monoclinic C₂H₆Ca [P2₁/c] by r2SCAN+D3(BJ) -> effective mass of electrons 0.76 m_e
triclinic C₁₈H₁₀F₃NO₆S₄ [P1̄], P = 1 GPa by HSE06+D3(BJ) (remark: doubtful: the cell isn't fully relaxed) -> effective mass of electrons 6.94 m_e
CF-type monocalcium aluminate, P = 4 GPa by DFT-r2SCAN -> effective mass of electrons 0.86 m_e
monoclinic Ti₂AgLi₃Cs₄Te₈ [C2], biaxially strained by -1% in the (001) plane by DFT-PBEsol -> effective mass of electrons 1.52 m_e